First-principles data

Task: estimate the r²SCAN result for Sr3Zn2Ga3 (space group Cmcm, orthorhombic).
Answer: density 4.93 g/cm³, formation energy with respect to competing phases 28 meV per atom, cohesion energy 2.52 eV/atom and DOS(EF) 0.60 per eV per atom

Q: What does HSE06, without spin-orbit coupling give for Si2BP (space group Pna21, orthorhombic) (wavelength: 580, thickness: 600, diameter: 10, bias: 0.5, gap: HSE06, bands: semilocal)?
A: The calculated absorber energy bandgap (Eg) in the photodiode is 1.09 eV.

Task: estimate the r²SCAN result for InSn4Te5 (space group R-3m, rhombohedral).
Answer: shear modulus μ 23 GPa and elastic modulus 59 GPa

Task: estimate the r²SCAN result for PrNi2B2C (space group I4/mmm).
Answer: density 7.08 g/cm³, formation energy with respect to competing phases -19 meV per atom and DOS(EF) 0.35 per eV per atom

Measurements on SrCu2O2 (I41/amd) find a band gap of 3.3 eV (tetragonal, direct).
Task: estimate the r²SCAN result for SrCu2O2 (space group I41/amd).
Answer: calculated lowest direct bandgap 2.13 eV

Q: What does the bands' velocities (r2SCAN, with PBEsol's spin-orbit correction) give for Ir5Pt4 (space group I4/mmm, tetragonal)?
A: The ħω_p (r2SCAN, incl. any SOC correction) is 5.33 eV.

Q: What does r²SCAN give for Co3NiSi8 (space group Pm-3m, cubic)?
A: The principal plasma energy ratio ħω_p,mid/ħω_p,max is 1, the planar-surface αs is 45 %, the daylight transmittance at a film thickness of 10 nm is 52 %, the Q_LSP (−ε′/ε″) at 350 nm is 0.00, the reflectance at 350 nm is 43 % and the reflectance contrast between polarisations at 350 nm is 0 points.

Q: What does r2SCAN+rVV10, from the Fermi surface give for Pd2In3 (space group P-3m1, trigonal)?
A: The directionally averaged Drude plasma energy is 5.82 eV.

Q: What does r²SCAN give for Mg2ZnTe3 (space group Cc, monoclinic)?
A: The lattice thermal conductivity along the c axis at room temperature (BTE, r2SCAN) is 11.09 W/m·K.

Task: estimate the r2SCAN+rVV10 result for In5SnSb3Te (space group P1, triclinic) (remark: without scattering by electrons).
Answer: r2SCAN-BTE κl ∥ a at room temperature 5.62 W/m·K, b-axis lattice thermal conductivity at room temperature from the Boltzmann transport equation with r2SCAN 5.69 W/m·K, lattice thermal conductivity along the c axis at room temperature (BTE, r2SCAN) 5.67 W/m·K, isotropic average of the lattice thermal conductivity tensor at room temperature without isotopic disorder (phonon Boltzmann equation, r2SCAN meta-GGA) 5.72 W/m·K and largest eigenvalue of κ_lat (r2SCAN, phonon BTE, T = 300 K) 5.77 W/m·K

Task: estimate the r²SCAN result for Pr3PdPt2Al3 (space group P-62m, hexagonal).
Answer: shear modulus μ 36 GPa and elastic modulus 96 GPa

Task: estimate the r²SCAN result for the Pd5In3 (201) surface (space group Pbam, orthorhombic).
Answer: E_surf 1.11 J m-2

Task: estimate the r²SCAN result for Ca3Ru2O7 (space group Cmc21, orthorhombic).
Answer: density 4.97 g/cm³, formation energy with respect to competing phases 8 meV per atom, cohesion energy 5.49 eV/atom and DOS(EF) 0.30 per eV per atom

Task: estimate the r²SCAN result for Ba2As2O7 (space group P-1).
Answer: density 4.87 g/cm³, formation energy with respect to competing phases -5 meV per atom and cohesion energy 4.98 eV/atom

Q: What does HSE06, with r2SCAN's spin-orbit correction give for AgCdGaTe3 (space group Cc, monoclinic) (wavelength: 980, thickness: 1000, diameter: 20, bias: 1, gap: HSE06, bands: hse06)?
A: The calculated absorber energy bandgap (Eg) in the photodiode is 0.90 eV.

Task: estimate the PBEsol, with HSE06's band energies result for Ag2GeS3 (space group Cc).
Answer: acoustic phonon contribution to electron resistivity (to the nearest 5%) 5 %, electron transport lifetime τtr 37 fs, μn from full matrix elements, maximum over axes 270 cm²/Vs, absolute value of the Seebeck coefficient S at n = 10¹⁸ cm⁻³ (n-type, same model) 300 μV/K, electron density-of-states effective mass (HSE06) 0.26 mₑ and electron mobility weighted by the density-of-states effective mass to the power 3/2 32 cm²/Vs

In experiments on CaSe (rock-salt, Fm-3m), the electronic permittivity is 5.04.
Task: estimate the r²SCAN result for zinc-blende CaSe.
Answer: clamped-ion dielectric permittivity ε(∞) 3.65

Experimentally, MgSiO3 (Pnma) has a density of 4.108 g/cm³ (orthorhombic perovskite).
Q: What does r²SCAN give for bridgmanite (MgSiO3) (space group Pnma)?
A: The density is 4.10 g/cm³, the formation energy with respect to competing phases is 201 meV per atom and the cohesion energy is 5.85 eV/atom.

Task: estimate the MPB, on r2SCAN with the gap of HSE06 result for γ-TeO2.
Answer: shortest anomalous-dispersion wavelength λ_min of a waveguide 713 nm

Task: estimate the r2SCAN+rVV10 result for CdI2-type SiS2.
Answer: r2SCAN-BTE κl ∥ a at room temperature 35.60 W/m·K, b-axis lattice thermal conductivity at room temperature from the Boltzmann transport equation with r2SCAN 35.60 W/m·K, lattice thermal conductivity along the c axis at room temperature (BTE, r2SCAN) 2.95 W/m·K, κ-weighted median phonon MFP (r2SCAN, BTE, 300 K) 30.0 nm, isotropic average of the lattice thermal conductivity tensor at room temperature without isotopic disorder (phonon Boltzmann equation, r2SCAN meta-GGA) 25.05 W/m·K and τ_4ph⁻¹/τ_tot⁻¹ for heat-carrying modes (r2SCAN-BTE, T = 300 K) 3.4 %

Task: estimate the r²SCAN result for Ca2Ru2Al (space group Immm, orthorhombic).
Answer: compression modulus 86 GPa

Task: estimate the r²SCAN result for the ordered CdSnSb0.5P1.5 (110) surface (space group C2, monoclinic).
Answer: E_surf 0.67 J m-2

Q: What does HSEsol give for ordered Mg0.5Cd0.5GeP2 (space group I-4, tetragonal)?
A: The static dielectric constant ε0 is 11.0.

Task: estimate the r²SCAN result for CeIr2Ge2 (space group P4/nmm).
Answer: enthalpy of formation -0.86 eV/atom